Simulation summary

Calculations on HCOO adsorbed on Rh(211) precovered with 2.8 CH2CHCH2 per nm² (1.07 nm² cell) with optB88-vdW//rev-vdW-DF2 (remark: the same calculation in rev-vdW-DF2 missed its lab check on clean surfaces) yield a ΔE_f (vs. H2O(g), CH4(g), H2(g)) of 0.83 eV and a coverage-induced change in adsorption energy from the clean surface (positive if weaker) of 0.27 eV. Calculations on oxygen interstitial near the heterointerface of an amorphous La2O3 film on amorphous SiO2 (2.7 Å into the amorphous La2O3 from interface 1, bonded to 2 La + 1 O at charge 0, bonded to 3 La + 1 Si at charge -2, Fermi level at the VBM of amorphous La2O3, against O2 molecules) with r²SCAN (remark: one site in one model; not checked against measurements) yield a defect formation energy E_f for q = 0 of -0.20 eV and a defect formation energy E_f for q = -1 of 0.84 eV. With optB88-vdW//rev-vdW-DF2, we obtain for CHCHCCHCO(ads) on Ir(100) (remark: the same calculation in rev-vdW-DF2 missed its lab check) a ΔE_f (vs. CH4(g), H2O(g), H2(g)) of 4.30 eV. With RPBE//rev-vdW-DF2, we obtain for SiH2CH3 adsorbed on Si/Ti-terminated C54-TiSi2(131) (axes a < b < c) (remark: the same calculation in rev-vdW-DF2 missed its lab check) a ΔE_f (vs. CH4(g), SiH4(g), H2(g)) of -0.54 eV. Calculations on CH3C(O)CHC(CH2)O on the Al/Cu-terminated η2-CuAl(001) surface, with a the longest and b the shortest cell axis with optB88-vdW//rev-vdW-DF2 (remark: the same calculation in rev-vdW-DF2 missed its lab check) yield a ΔE_f (vs. CH4(g), H2O(g), H2(g)) of 2.36 eV. With r²SCAN+rVV10//rev-vdW-DF2, we obtain for SiCl2I on the mixed cobalt/silicon-terminated CoSi2 (110) surface (remark: the same calculation in rev-vdW-DF2 missed its lab check; some starts fell apart, so it may be short-lived) a formation energy relative to HCl(g), SiH4(g), HI(g) and H2(g) of -4.08 eV. Calculations on atomic O adsorbed on Ru/Si-terminated CsCl-type RuSi(110) precovered with 10.3 O per nm² (0.97 nm² cell) with RPBE//rev-vdW-DF2 (remark: the same calculation in rev-vdW-DF2 missed its lab check on clean surfaces; the surface itself rearranges; the layer rearranges into a lower form than its reference; may include a further rebuilding of the surface) yield a formation energy relative to H2O(g) and H2(g) of -0.04 eV and a coverage-induced change in adsorption energy from the clean surface (positive if weaker) of -0.30 eV. With r²SCAN, we obtain for the O2 interstitial in amorphous In-Zn oxide with a cation ratio of In:Zn = 1:1 (mean over sites beside voids, Fermi level at the conduction band minimum, against O2 gas) (remark: a learned potential made the glass; not checked against measurements, and a related check on crystals missed; without dispersion) an E^f (q = 0) of 0.86 eV. Calculations on CHCHCC on the mixed silicon/titanium-terminated Ti5Si3 (0001) surface with r²SCAN+rVV10//rev-vdW-DF2 (remark: the same calculation in rev-vdW-DF2 missed its lab check; run without spin, with rev-vdW-DF2's change with spin added; the program warned about an electronic state) yield a formation energy relative to CH4(g) and H2(g) of 4.29 eV. With HSE, we obtain for H_i near the SiO2/4H-SiC(11-20) interface (0.1 Å into the amorphous SiO2 from interface 1, bonded to 1 C at charge +1, bonded to 2 Si at charge -1, Fermi level at the VBM of 4H-SiC, against H2 molecules) (remark: one site in one model; not checked against measurements) a defect formation energy E_f for q = +1 of -0.34 eV and a defect formation energy E_f for q = 0 of 1.67 eV. With HSE, we obtain for interstitial O near the interface of amorphous Al2O3 on bixbyite In2O3(001) (2.7 Å into the amorphous Al2O3 from interface 2, bonded to 1 Al + 1 In + 1 O at charge +2, bonded to 3 Al at charge -2, Fermi level at the VBM of bixbyite In2O3, against O2 molecules) (remark: one site in one model; the defect moves or rebonds away from this site; not converged with the cell's size; its depth differs with its charge; not checked against measurements) a defect formation energy E_f for q = -2 of 6.34 eV. With HSE06+D3(BJ), we obtain for interstitial H near the interface of amorphous Al2O3 on SnO(001) (5.3 Å into the SnO from interface 2, bonded to 1 O at charge +1, bonded to 2 Sn at charge -1, Fermi level at the VBM of SnO, against H2 molecules) (remark: one site in one model; not checked against measurements) a defect formation energy E_f for q = +1 of 0.72 eV, a defect formation energy E_f for q = 0 of 1.55 eV and a defect formation energy E_f for q = -1 of 1.78 eV. Calculations on N on O's site near the interface of amorphous HfO2 on amorphous In3GaZn2O8 (6.4 Å into the amorphous In3GaZn2O8 from interface 1, at a site bonded to 1 Ga + 2 In + 1 Zn, Fermi level at the VBM of amorphous In3GaZn2O8, against N2 molecules and O2 molecules) with r²SCAN (remark: one site in one model; includes a wider rearrangement of the stack; not converged with the cell's size; its depth differs with its charge; not checked against measurements) yield a defect formation energy E_f for q = +5 of 1.97 eV and a defect formation energy E_f for q = +4 of 2.24 eV. Calculations on Ti on Hf's site near the interface of monoclinic HfO2(001) on amorphous SiO2 (0.8 Å into the monoclinic HfO2 from interface 2, at a site bonded to 7 O, Fermi level at the VBM of monoclinic HfO2, against hcp Ti and hcp Hf) with r²SCAN (remark: one site in one model; not checked against measurements) yield a defect formation energy E_f for q = 0 of 1.39 eV and a defect formation energy E_f for q = -1 of 5.48 eV. Calculations on F interstitial in amorphous Ga-Zn-O (Ga:Zn = 1:1) (at a site where it rests at charge -1 as a fluoride ion, with F bonded to Zn at 2.07 Å, Zn at 2.11 Å, Zn at 2.27 Å, Fermi level at the conduction band minimum, against ½F2) with HISS (remark: a learned potential made the glass; not checked against measurements; one site in one model) yield an E^f (q = -1) of -4.12 eV. Calculations on near-interface H interstitial in the o-Hf0.5Zr0.5O2(100)/a-Al2O3 stack (0.9 Å into the orthorhombic Hf0.5Zr0.5O2 from interface 2, bonded to 1 O at charge +1, bonded to 1 Al + 1 Hf + 1 Zr at charge -1, Fermi level at the VBM of orthorhombic Hf0.5Zr0.5O2, against H2 molecules) with r²SCAN (remark: one site in one model; not checked against measurements) yield a defect formation energy E_f for q = +1 of -1.89 eV and a defect formation energy E_f for q = -1 of 3.84 eV. Calculations on a Si vacancy near the interface of HfO2 on Si(001) (0.3 Å into the Si from interface 2, the lower (001) face of Si against HfO2, at a site bonded to 2 O + 2 Si, Fermi level at the VBM of Si, against Si) with r²SCAN (remark: one site in one model; includes a wider rearrangement of the stack; not converged with the cell's size; not checked against measurements) yield a defect formation energy E_f for q = -2 of 4.21 eV. Calculations on ring fragment cyclo[C(CH2CH3)(SiI)CHCHCHCH] on Ni/Si-terminated NiSi(010), axes b < a < c with r²SCAN+rVV10//rev-vdW-DF2 (remark: the same calculation in rev-vdW-DF2 missed its lab check; some starts fell apart, so it may be short-lived) yield a formation energy relative to CH4(g), SiH4(g), HI(g) and H2(g) of 4.20 eV. With RPBE//rev-vdW-DF2, we obtain for CNH adsorbed on θ-CuAl2(101) (Al/Cu-terminated) (remark: the same calculation in rev-vdW-DF2 missed its lab check) a ΔE_f (vs. CH4(g), NH3(g), H2(g)) of 2.93 eV. Calculations on atomic Si adsorbed on Si-terminated tetragonal WSi2(112) precovered with 14.5 O per nm² (1.24 nm² cell) with rev-vdW-DF2 (remark: this method missed its lab check on clean surfaces; the surface itself rearranges; the layer rearranges into a lower form than its reference; may include a further rebuilding of the surface) yield a formation energy relative to SiH4(g) and H2(g) of -0.62 eV and a coverage-induced change in adsorption energy from the clean surface (positive if weaker) of -0.46 eV. Calculations on Cp adsorbed on Al-terminated Ni2Al3(10-11) with r²SCAN+rVV10//rev-vdW-DF2 (remark: the same calculation in rev-vdW-DF2 missed its lab check) yield a formation energy relative to CH4(g) and H2(g) of 5.03 eV. Calculations on MoO* on Mo3Si(110) (Si-terminated) with 11.8 O per nm² pre-adsorbed (1.35 nm² cell) with optB88-vdW//rev-vdW-DF2 (remark: the same calculation in rev-vdW-DF2 missed its lab check on clean surfaces; the surface itself rearranges; the layer rearranges into a higher form than its reference, and a lower one may exist; the layer has a lower arrangement that the search missed) yield an E_form (ref. Mo(s), H2O(g), H2(g)) of 0.26 eV. Calculations on In on Al's site near the interface of Al2O3 on As-terminated In0.5Ga0.5As(001) (0.4 Å into the amorphous Al2O3 from interface 1, the upper As-terminated (001) face of In0.5Ga0.5As against Al2O3, at a site bonded to 4 O, Fermi level at the VBM of In0.5Ga0.5As, against tetragonal In and fcc Al) with HSE (remark: one site in one model; includes a wider rearrangement of the stack; a hybrid's energy for a metal is a doubtful reference; not checked against measurements) yield a defect formation energy E_f for q = 0 of 3.58 eV. Calculations on N on O's site near the interface of SiO2 on the polar faces of GaN (6.0 Å into the amorphous SiO2 from interface 2, the N face, (000-1), of GaN against SiO2, at a site bonded to 2 Si, Fermi level at the VBM of GaN, against N2 molecules and O2 molecules) with HSE (remark: one site in one model; not checked against measurements) yield a defect formation energy E_f for q = +1 of 4.74 eV, a defect formation energy E_f for q = 0 of 5.18 eV and a defect formation energy E_f for q = -1 of 8.03 eV. Calculations on an O vacancy near the interface of HfO2/SiO2 on the Si(110) substrate (1.2 Å into the amorphous SiO2 from interface 1, the upper (110) face of Si against SiO2, at a site bonded to 2 Si, Fermi level at the VBM of Si, against O2 molecules) with r²SCAN (remark: one site in one model; the defect moves or rebonds away from this site; not checked against measurements) yield a defect formation energy E_f for q = 0 of 5.25 eV. With RPBE//rev-vdW-DF2, we obtain for N(CH3)2_ad on the RhAl(110) facet terminated by both Al and Rh in the presence of 11.9 preadsorbed aluminum atoms per nm² (1.01 nm² cell) (remark: the same calculation in rev-vdW-DF2 missed its lab check on clean surfaces) a ΔE_f (vs. CH4(g), NH3(g), H2(g)) of 1.54 eV and a coverage-induced change in adsorption energy from the clean surface (positive if weaker) of -1.02 eV. With r²SCAN, we obtain for O interstitial in amorphous In-Zn-O (In:Zn = 5:1) (mean over sites, Fermi level at the conduction band minimum, against ½O2) (remark: a learned potential made the glass; not checked against measurements, and a related check on crystals missed) an E^f (q = -2) of -0.21 eV. With r²SCAN+rVV10//rev-vdW-DF2, we obtain for HfH(cyclo[CCHCHCHCH])(NH) adsorbed on Hf/N-terminated HfN(100) (remark: the same calculation in rev-vdW-DF2 missed its lab check) an E_form using solid Hf and CH4, NH3 and H2 gases as references of 2.15 eV. Calculations on a near-interface Si vacancy in SiO2/Si0.75Ge0.25(001) with the Si0.75Ge0.25 strained to match Si (2.2 Å into the Si0.75Ge0.25 from interface 1, at a site bonded to 1 Ge + 3 Si, Fermi level at the VBM of Si0.75Ge0.25, against Si) with HISS (remark: one site in one model; includes a wider rearrangement of the stack; not checked against measurements) yield a defect formation energy E_f for q = 0 of 2.33 eV. Calculations on COOH adsorbed at Ru(0001) with 1.3 nm⁻² of pre-adsorbed chd (1.59 nm² cell, chd: 1,3-cyclohexadiene) with optB88-vdW//rev-vdW-DF2 (remark: the same calculation in rev-vdW-DF2 missed its lab check on clean surfaces; the search may have missed a lower arrangement of the layer) yield a ΔE_f (vs. H2O(g), CH4(g), H2(g)) of 0.89 eV. With r²SCAN+rVV10//rev-vdW-DF2, we obtain for Zr(MeCp)(CH3) adsorbed on Si-terminated ZrSi2(021) (axes c < a < b) (remark: the same calculation in rev-vdW-DF2 missed its lab check) an E_form (ref. Zr(s), CH4(g), H2(g)) of 4.47 eV. With rev-vdW-DF2, we obtain for AlH(CH3)/RuAl(100) (Al-terminated) with 2.5 EtCp/nm² preadsorbed (1.61 nm² cell) (remark: this method missed its lab check on clean surfaces; the layer rearranges into a higher form than its reference, and a lower one may exist; the search may have missed a lower arrangement of the layer) a formation energy with respect to solid Al and gas-phase CH4 of 0.36 eV.